Simulation summary

diamond (carbon), Fᵢ center, net charge -1 e by DFT-PBEsol (remark: from a small supercell, whose images affect the defect strongly) -> distance from F to C (the nearest C) 1.31 Å, distance from F to C (the 2nd nearest C) 1.62 Å, distance from F to C (the 3rd nearest C) 1.91 Å, distance from F to C (the 4th to 5th nearest C) 1.98 Å